DFT results

Calculations on TaVP2 (space group #26) with DFT (PBEsol) yield a V/N of 14.3 Å³/atom. Calculations on GaScY2N4 (space group #47) with r2SCAN meta-GGA yield a V/N of 12.8 Å³/atom.